Simulation summary

Si5Ge in P21 by N12-SX (remark: doubtful: it includes the strain energy of another functional's geometry) -> mixing enthalpy (reference states: Ge and Si, both in space group P43212) 18.29 meV per atom
monoclinic ordered Si0.5Ge0.5 in P21, #4 by HSE06 hybrid DFT (remark: doubtful: it includes the strain energy of another functional's geometry) -> mixing enthalpy (reference states: Ge and Si, both in space group P43212) 28.79 meV per atom